## FeSb$_{2}$Se$_{4}$ (space group No. 2), Br$_{Se}$ (site 2 of 4), 1/16 substitution
DFT (PBEsol) results
remark: not the ground state; doubtful: the cells may differ in a second way, such as a distortion that only some of them made, so their differences needn't come from the stated change
density of states N(E) averaged over approximately E$_{F}$ ± 0.4 eV: 0.361 states/eV per atom
spin polarisation in the vicinity of the Fermi level: -62.77 %
net magnetic moment of the simulation cell (spin only): 14.97 μB
maximum local spin moment: 3.122 μB

## alpha-Ta2C (space group P-3m1)
mBEEF results
density of states N(E) averaged over approximately E$_{F}$ ± 0.4 eV: 0.257 states/eV per atom

## Al$_{5}$Mo (space group No. 182)
r2SCAN meta-GGA results
density of states N(E) averaged over approximately E$_{F}$ ± 0.4 eV: 0.183 states/eV per atom

## nickel trialuminide (NiAl$_{3}$) (space group No. 47), V$_{Al}^{0}$ (next to 10 Al and 2 Ni), 32-atom supercell
r2SCAN meta-GGA results
density of states N(E) averaged over approximately E$_{F}$ ± 0.4 eV: 0.372 states/eV per atom